Computed values

crystal; space group; case; method; remark; result
gaseous CH3I; -; name: iodomethane; ωB97M-V//ωB97X-D3(BJ); -; "I 5p AO contribution to the ionized MO (vertical ionization) 96 %; RMS radius of the orbital vacated by vertical ionization 1.5 Å"
Re-doped Σ9 (221)[1-10] symmetric tilt grain boundary in bcc Mo; -; substituting for Mo 1.8 Å from the boundary plane, one solute atom per 0.89 nm²; DFT-r2SCAN; this method missed its lab check; segregation energy relative to a substitutional site in bulk Mo (negative = favorable segregation) -0.26 eV
zinc-blende GaAs; F-43m; Sc on Ga's site, neutral; DFT-r2SCAN; -; "Sc-As bond length (4 nearest As atoms) 2.59 Å; radial force constant k_r between Sc and each of its 4 nearest As neighbours 6.8 eV/Å²"
aminated monoclinic HfO2(001), with 3.8 bridging NH2 and 3.8 bridging OH per nm²; -; band of the antisymmetric N-H stretch of NH2 bonded to two Hf (4 modes per cell), 1.1 nm² cell; r²SCAN+rVV10; such values missed their lab check in r2SCAN+rVV10; "intensity-weighted ⟨ν̃_harm⟩ 3557 cm-1; anharmonic wavenumber estimated from a Morse potential 3400 cm-1; ν̃_harm with H replaced by ²H 2618 cm-1"
Si; -; complex of interstitial silicon and tin at a substitutional site, net spin 1 μB at charge +1 and 0 μB at charge 0, in a metastable form at charge +1; HISS + one-dimensional multiphonon theory with HSE06 coupling; "one charge is never the lowest (negative U); it has rearranged away from the named sites; the pair isn't bound at some charges; one vibration describes it poorly; from an extrapolated curve; such values missed their lab check badly, and real capture can be far faster"; direct multiphonon hole capture cross-section at 300 K, charge state 0 1.1e-18 cm²
PdAl; P2₁3; interstitial oxygen; DFT-r2SCAN; -; "defect relaxation volume (216-site supercell) 11.2 Å3; minimum interatomic distance between the defect atom and Al 1.83 Å; Q_Bader(O), defect atom -1.70 e"
amorphous In-Zn oxide (In:Zn = 1:2); -; "O atom (bonded to 4 In; 3.40 Å from the defect) at interstitial H (charge +1; as a hydroxyl; nearest metals Zn at 2.5 Å, Zn at 2.5 Å, In at 2.7 Å, In at 2.9 Å and Zn at 3.1 Å)"; HSE06 on r²SCAN geometries; "such values missed their lab check; a learned potential made the glass; includes a lasting rearrangement of the glass; the sign means little, as η is near 1"; ¹⁷O C_Q -2.12 MHz
GaN in the flat-layer P6_3/mmc-type hexagonal structure (planarity imposed), 16.7% of cation sites occupied by B; -; clamped to the wurtzite phase's (0001) plane at +1% biaxial strain, one quasi-random Ga40B8N48 cell; DFT-r2SCAN; not checked against measurements; "lattice parameter a 3.107 Å; c-axis lattice constant 5.303 Å"
low-density a-InGaZnO₄ (ρ = 5.24 g/cm³); -; "O atom (bonded to 1 Ga and 2 Zn; 2.81 Å from the defect) at an O vacancy holding one H (charge +1; as H on metal; the missing O was bonded to 2 Ga and 1 Zn; nearest metals Ga at 1.9 Å, Zn at 2.7 Å, Ga at 3.1 Å, Zn at 3.2 Å and Ga at 3.3 Å)"; DFT-r2SCAN; "such values missed their lab check; a learned potential made the glass"; "¹⁷O C_Q 4.94 MHz; quadrupolar asymmetry parameter η_Q 0.48"
decomposition SiH₃I* → SiH₂I* + H* over Si-terminated PtSi(011), indexed with b < a < c; -; -; rev-vdW-DF2; this method missed its lab check; "reaction barrier measured from the adsorbed reactant 0.38 eV; apparent activation barrier, referenced to the gas-phase reactant -0.09 eV"
the gas-phase reaction [GaCl2Br]2 → 2 GaCl2Br; -; -; a collision-limit estimate on ωB97M(2)//PBE0-D3(BJ); not checked against measurements; "maximum possible log10 k∞ at 200 °C, k∞ in s⁻¹ 8.7; maximum possible log10 k∞ at 300 °C, k∞ in s⁻¹ 10.5; maximum possible log10 k∞ at 400 °C, k∞ in s⁻¹ 11.8"
gas-phase reaction Si(NEtMe)4 + H2O → Si(NEtMe)3(OH) + HNEtMe; -; -; ωB97M-V//PBE0-D3(BJ); not checked against measurements; "reaction enthalpy at 298 K -36.6 kJ/mol; Gibbs free energy change of the reaction at 298 K and 1 bar -53 kJ/mol; Gibbs free energy change of the reaction at 500 K and 1 bar -65 kJ/mol; Gibbs free energy change of the reaction at 700 K and 1 bar -76 kJ/mol"
vacant O site near the boundary between non-crystalline SiO₂ and non-crystalline InGaZnO₄; -; 5.3 Å into the amorphous InGaZnO4 from interface 2, at a site bonded to 2 In + 2 Zn; DFT-r2SCAN; "one site in one model; shallow levels aren't counted; a lower structure may be missing"; stable charge state across the a-InGaZnO₄ band gap 2 e
Al₂SiO₅ glass; -; reaction Al-O + H2O → Al-OH + H-O of one molecule with one Al-O bond, at one 1.7 Å bond picked for a low transition state and for a low product, with the attacked Al bonded to 4 O, and the leaving O to 2 Al at an angle of 126° to the bond; r²SCAN+rVV10; "barely checked against measurements; a learned potential made the glass; other bonds change too; probably about 0.2 eV too low, to judge by coupled cluster on molecules; the search is unsure in glasses with a metal; the attacked bond doesn't fully break"; energy of the activated complex relative to the free gas and the bare glass -1.18 eV
aqueous [Ni(OH)2(H2O)4]⁺; -; octahedral, doublet; ωB97M-V/SMD//B3LYP-D4 with no outer waters; -; "Ni partial atomic charge (IAO) 1.54 e; IAO group charge averaged over the water ligands 0.12 e; average intrinsic atomic orbital (IAO) charge per OH ligand -0.51 e; partial charge on the most positive H atom from intrinsic atomic orbital analysis 0.443 e; N_α − N_β on Ni 1.11"
SrTiO₃ (perovskite, 8 f.u.) with Gd-for-Sr substitution (×2) and Sr vacancy (×1); -; lowest arrangement found, stress-free, space group Pmm2, pseudocubic axes a ≤ b ≤ c; DFT (LDA); "the same calculation in r2SCAN+rVV10 missed its lab check; the cell is polar, so this may be a frozen ferroelectric's response; omits the quantum motion that keeps real SrTiO3 non-polar"; "frequency of the a-polarised soft phonon 95 cm-1; polar soft-mode frequency ω_SM along b 97 cm-1; soft-mode wavenumber along c 144 cm-1; proportion of the ionic dielectric response along a arising from the soft phonon 0.22; soft-mode fraction of the ionic dielectric tensor component ε_ion,bb 0.21; c-axis soft-mode contribution normalized to the c-axis ionic dielectric constant 0.18"